{"formula": "TaN(100) (cubic, clean, distorted)", "case": "Al atom (bonded to 3 C, and to N of the surface) of intact adsorbed AlEt3, adsorption density 0.65 nm⁻²", "xc": "r2SCAN+rVV10", "remark": "the thin slab distorts; the surface is metastable, as it has a lower form", "minimum Al–C bond length [Å]": 1.97, "largest bonded Al–C distance [Å]": 2.07, "distance from adsorbate Al to the bonded surface N atom [Å]": 1.89, "vertical distance above the highest heavy atom of the adsorbate-free surface [Å]": 1.9}
{"formula": "bare β-Ga2O3 (010) surface", "case": "Al atom (in C2H6Al; bonded to 2 C, and to 2 O of the surface) of reacted AlMe3 (split into C2H6Al (on Ga and O) and CH3 (on Ga)), adsorption density 0.73 nm⁻²", "xc": "r2SCAN+rVV10", "remark": "the surface is metastable, as it has a lower form; other products may be lower", "minimum Al–C bond length [Å]": 1.93, "largest bonded Al–C distance [Å]": 2.13, "shortest Al–O bond length to the surface [Å]": 1.76, "longest Al–O bond length to the surface [Å]": 1.81, "vertical distance above the highest heavy atom of the adsorbate-free surface [Å]": 1.2}